At the HSE06 level, BrCsHgI$_{2}$ (P2$_{1}$/m) shows a calculated band gap of 3.25 eV.
According to HSE06, the (11$\bar{2}$0) face of AsBaSb (P3m1) (14.4 Å film) has a calculated band gap of 0.00 eV.
At the HSE06 level, the (110) face of CuHfSc$_{2}$ (P4/mmm) (4.4 Å film) shows a calculated band gap of 0.00 eV.
At the HSE06 level, the (10$\bar{1}$1) face of Ag$_{4}$Cu (R$\bar{3}$m) (9.8 Å film) shows a calculated band gap of 0.00 eV.
According to optB86b-vdW, the (110) face of Al$_{4}$Ni$_{2}$PtRu (P4mm) (10.6 Å film) has a calculated band gap of 0.00 eV.
At the HSE06 level, the (001) surface of YPdGa (Pnma) (11.3 Å film) shows a calculated band gap of 0.00 eV.
According to PBEsol+D3(BJ), the (11$\bar{2}$0) face of CGePb$_{2}$ (R3m) (4.0 Å film) has a calculated band gap of 0.50 eV.
At the GGA-PBEsol level, a film, in (001) orientation, of P$_{4}$V (about 8 Å thick) shows a calculated band gap of 0.00 eV.